| formula | symmetry | theory | spontaneous polarisation [μC cm⁻²] | upper-bound estimate of the polarization reversal barrier E$_b$ [meV/atom] | polar double-well depth (upper bound) [meV/atom] | intrinsic coercive field E$_c$ (upper bound) [MV/cm] | excess energy of the non-polar reference phase over the polar crystal [meV/atom] |
|---|---|---|---|---|---|---|---|
| AuCu$_3$S$_2$ | P1 | r2SCAN | 18.6 | 55.5 | 43.4 | 119 | 43.4 |